## Ti5CN4 in I4/mmm, neutral N vacancy (VN) (site 2 of 2), 50-atom cell, from the pure elements
r2SCAN+rVV10 results
defect formation energy: 3.24 eV

## V3Ti in Fm-3m, neutral vanadium on the Ti site, 32-atom cell, V-rich
HSE06 hybrid DFT results
remark: doubtful: it includes the strain energy of another functional's geometry
defect formation energy: -0.17 eV

## Sn2YMg in I-42m, neutral Mg on the Y site (MgY) (12-fold site), 32-atom cell, from the pure elements
r2SCAN meta-GGA results
defect formation energy: 2.42 eV

## CrMgCs2H6 in P-3m1, neutral Cs vacancy (VCs), 30-atom cell, from the pure elements
revTPSS results
remark: doubtful: it includes the strain energy of another functional's geometry
defect formation energy: 0.97 eV

## Ga6PSb5 in P3m1, neutral native Sb interstitial (Sb_i), 36-atom cell, from the pure elements
r2SCAN meta-GGA results
defect formation energy: 1.77 eV

## InSc2N3 in C2/c, neutral In on the Sc site (InSc) (site 2 of 2), 36-atom cell, from the pure elements
DFT (PBEsol) results
defect formation energy: 4.60 eV

## GaIn2Te2Se in I4mm, neutral Se on the Te site (SeTe) (next to 1 Ga and 5 In), 30-atom cell, from the pure elements
DFT (PBEsol) results
defect formation energy: -0.35 eV

## Sn2CdPbSe4 in P-1, neutral Se vacancy (VSe) (next to 1 Cd, 2 Pb and 3 Sn), 32-atom cell, from the pure elements
PET-MAD-S 1.6 (machine-learned potential) results
defect formation energy: 2.14 eV

## Al2Ga2BAs5 in Cm, neutral native B interstitial (B_i), 30-atom cell, from the pure elements
r2SCAN meta-GGA results
defect formation energy: 1.91 eV

## Al2MgSe4 in I-4, neutral Al on the Mg site (AlMg), 56-atom cell, from the pure elements
r2SCAN+D4 results
remark: doubtful: it includes the strain energy of another functional's geometry
defect formation energy: 2.89 eV

## GaRuSr4O8 in Cmmm, neutral Sr vacancy (VSr) (site 1 of 2), 28-atom cell, from the pure elements
DFT (PBEsol) results
remark: not the ground state
defect formation energy: 7.10 eV

## HgCuAgGeTe4 in I-4, neutral Ge on the Ag site (GeAg), 32-atom cell, from the pure elements
r2SCAN meta-GGA results
defect formation energy: 1.55 eV

## Cr5S8 in C2/m, neutral Cr vacancy (VCr) (site 3 of 3), 26-atom cell, Cr-rich
HSE06 hybrid DFT results
remark: not the ground state; doubtful: it includes the strain energy of another functional's geometry
defect formation energy: 3.95 eV

## ordered GeS0.125Se0.25Te0.625 in P1, neutral Se vacancy (VSe) (site 2 of 2), 48-atom cell, from the pure elements
MS0 results
remark: doubtful: it includes the strain energy of another functional's geometry
defect formation energy: 2.33 eV

## B-Ta2O5 in C2/c, neutral H interstitial, 28-atom cell, Ta-rich
r2SCAN meta-GGA results
defect formation energy: 1.08 eV

## Mg4SrGe3 in P4/mmm, neutral Ge vacancy (VGe) (8-fold site), 32-atom cell, from the pure elements
MACE-MPA-0 (machine-learned potential) results
defect formation energy: 1.82 eV

## Mo8Nb in I4/mmm, neutral C in an interstitial position (C_i), 27-atom cell, Nb-rich
DFT (PBEsol) results
remark: doubtful
defect formation energy: 1.09 eV

## ordered Hg0.4Zn0.6S0.8Se0.2 in I-4m2, neutral native Zn interstitial (Zn_i), 30-atom cell, from the pure elements
r2SCAN+SOC results
remark: doubtful: it includes the strain energy of another functional's geometry
defect formation energy: 1.65 eV

## RuNiCaGe2 in I-4m2, neutral N in an interstitial position (N_i), 25-atom cell, from the pure elements
optPBE-vdW results
remark: doubtful: it includes the strain energy of another functional's geometry
defect formation energy: 0.74 eV

## TiNbN2 in P2/m, neutral Ti vacancy (site 1 of 2), 24-atom cell, from the pure elements
OFR2 results
remark: doubtful: it includes the strain energy of another functional's geometry
defect formation energy: 2.38 eV

## Ge15Si in P1, neutral Ge vacancy (site 8 of 15), 32-atom cell, Ge-rich
optB88-vdW results
remark: doubtful: it includes the strain energy of another functional's geometry
defect formation energy: 1.63 eV

## Hg3SeTe2 in P3m1, neutral Hg on the Se site (HgSe) (site 2 of 2), 36-atom cell, from the pure elements
r2SCAN meta-GGA results
defect formation energy: 1.59 eV

## Ru3GeSi2 in P4/mmm, neutral Ru-on-Si antisite, 24-atom cell, from the pure elements
DFT (PBEsol) results
defect formation energy: 3.03 eV

## Ca3CoMnO6 in R-3c, neutral O vacancy, 44-atom cell, from the pure elements
r2SCAN+rVV10 results
remark: doubtful: it includes the strain energy of another functional's geometry
defect formation energy: 2.71 eV

## BaAu2O2 in I41/amd, neutral Au vacancy, 30-atom cell, from the pure elements
DFT (PBEsol) results
defect formation energy: 0.52 eV

## Pt2Ta5Ti in P-4m2, neutral Ta on the Ti site (TaTi), 32-atom cell, from the pure elements
SCAN+rVV10 results
remark: doubtful: it includes the strain energy of another functional's geometry
defect formation energy: 0.60 eV

## TiTa3C3Si in Cm, neutral C vacancy (VC) (next to 4 Ta and 1 Ti), 24-atom cell, from the pure elements
r2SCAN meta-GGA results
remark: doubtful: it includes the strain energy of another functional's geometry
defect formation energy: 1.77 eV

## Na2FeSe2 in Ibam, neutral Na vacancy, 30-atom cell, from the pure elements
PET-OMat-S (machine-learned potential) results
remark: not the ground state
defect formation energy: 1.29 eV

## Cu3FrS2 in P-3m1, neutral native S interstitial (S_i), 36-atom cell, from the pure elements
r2SCAN meta-GGA results
defect formation energy: 0.66 eV

## L12 ZrAl3 in Pm-3m, neutral Zr-on-Al antisite, 32-atom cell, Al-rich
HSE06 hybrid DFT results
remark: doubtful: it includes the strain energy of another functional's geometry
defect formation energy: 2.50 eV

## Fe9ZrHf2 in R-3m, neutral Hf vacancy (VHf), 36-atom cell, from the pure elements
r2SCAN meta-GGA results
remark: doubtful: it includes the strain energy of another functional's geometry
defect formation energy: 3.96 eV

## ordered Ta0.5Nb0.5As1.25P0.75 in Cm, neutral As on the P site (AsP) (next to 3 As, 2 Nb and 1 Ta), 36-atom cell, from the pure elements
PET-MAD-S 1.6 (machine-learned potential) results
defect formation energy: 0.26 eV